DFT results

At the ωB97M-V//r2SCAN+rVV10 level, HfCp2Me2 adsorbed on bare monoclinic WO3(001) (coverage 0.92 per nm², intact) (remark: not checked against measurements; at best metastable, as a reacted form is lower in r2SCAN+rVV10) shows an adsorbate binding energy E_b (more negative = stronger binding) of -1.14 eV.
According to HSE06-D3//r2SCAN+rVV10, 1,3-dimethylimidazol-2-ylidene adsorbed on bare α-MoO3(010) (coverage 0.77 per nm², intact) has an adsorbate binding energy E_b (more negative = stronger binding) of -2.84 eV.
According to optB88-vdW//rev-vdW-DF2, the RhCl₃ adsorbate on the Al/Rh-terminated RhAl(110) facet (remark: the same calculation in rev-vdW-DF2 missed its lab check; some starts fell apart, so it may be short-lived) has an adsorption energy ΔE_ads (exothermic negative) of -4.60 eV and a ΔE_f (vs. Rh(s), HCl(g), H₂(g)) of -2.16 eV.
At the rev-vdW-DF2//r2SCAN+rVV10 level, SiMe3(OEt) adsorbed on hydroxylated monoclinic ZrO2(-111), with 4.5 bridging OH per nm² (coverage 0.75 per nm², intact) (remark: not checked against measurements; a bond of the surface opens) shows an adsorbate binding energy E_b (more negative = stronger binding) of -0.82 eV.
At the r2SCAN+rVV10 level, atomic O adsorbed on bare Ag(111) (coverage 0.87 per nm²) (remark: this method missed its lab check) shows an adsorbate binding energy E_b (more negative = stronger binding) of -3.47 eV and an adsorption energy relative to ½ O₂ of -0.64 eV.
According to r2SCAN+rVV10 in VASP, H2S adsorbed on Si0.5Ge0.5(100)-(2×1), with one Cl on each dimer atom (coverage 0.82 per nm², intact) (remark: not checked against measurements; one random arrangement of the alloy) has an adsorbate binding energy E_b (more negative = stronger binding) of -0.18 eV.
According to RPBE-D3//r2SCAN+rVV10, WF6 adsorbed on hydroxylated α-Al2O3(0001), with 15.3 bridging OH per nm² (coverage 0.73 per nm², intact) (remark: not checked against measurements; a bond of the surface opens) has an adsorbate binding energy E_b (more negative = stronger binding) of -0.45 eV.
At the RPBE level, HBr adsorbed on bare RuAl(110) (coverage 1.00 per nm², intact) (remark: the same calculation in r2SCAN+rVV10 missed its lab check; at best metastable, as a reacted form is lower in r2SCAN+rVV10) shows an adsorbate binding energy E_b (more negative = stronger binding) of -0.11 eV.